DFT-r2SCAN predicts that an O atom (bonded to 2 In and 2 Zn; 3.11 Å from the defect) at an O vacancy holding one H (charge -1; as H on metal; the missing O was bonded to 2 In and 2 Zn; nearest metals Zn at 1.9 Å, In at 2.1 Å, Zn at 2.7 Å, In at 3.0 Å and Ga at 3.2 Å) in amorphous InGaZnO_x (In/Ga/Zn molar ratio 1/1/2) (remark: not checked against measurements; a learned potential made the glass; metals trap two of the electrons, and in HSE06 such forms are almost never as stable as charge +1; without the cell's charged background, about 0.2 eV higher per unit of positive charge; with the core hole its sign may differ) has an initial-state ΔBE(O 1s) vs. the O mean in the defect-free film of 0.39 eV and an O 1s binding energy shift in the initial-state approximation, relative to the same atom without the defect of 0.34 eV.